SnSi5Ge6 (C222); PET-OMat-S (machine-learned potential); elastic Debye temperature θ_D: 389.1 K
iron cyanamide (No. 187); OFR2; calculated band gap: 0.00 eV
CaMg5Se6 (No. 12); HSE06; calculated band gap: 3.04 eV
ReTa8 (No. 139); SevenNet-l3i5 (machine-learned potential); cell volume per atom: 17.9 Å³ per atom